First-principles data

An O atom (neighbours In at 2.09 Å (which has 6 O), In at 2.10 Å (5 O), In at 2.30 Å (6 O)) in amorphous InGaZnO4 (cooled at 270 K/ps) (defect-free, quenched sample 8, rearranged to a lower form, 1 eV broadening, energy scale calibrated to ZnO's measured peak) was studied in r2SCAN with half a core hole (remark: not checked against measurements; a learned potential made the glass), where its O K-edge absorption cross section at the 1st of 4 peaks equals 1.12 Mb, its absolute height of the 2nd of 4 peaks in the oxygen K-edge absorption spectrum equals 0.78 Mb, its oxygen K-edge X-ray absorption cross section at peak 3 of 4 equals 0.98 Mb and its σ_abs at the 4th of 4 O K-edge maxima equals 0.51 Mb. An O atom (neighbours Ga at 1.94 Å (which has 4 O), Ga at 1.96 Å (4 O), Ga at 1.99 Å (4 O)) in Ga-Zn-O in the amorphous phase (Ga:Zn at. ratio 2:1) (quenched, defect-free, sample ID 3, 1 eV broadening applied, energy calibrant: measured ZnO peak) was studied in r2SCAN with a full core hole (remark: not checked against measurements; a learned potential made the glass), where its O K-edge absorption cross section at the 1st of 2 peaks equals 1.63 Mb and its absolute height of the 2nd of 2 peaks in the oxygen K-edge absorption spectrum equals 0.84 Mb.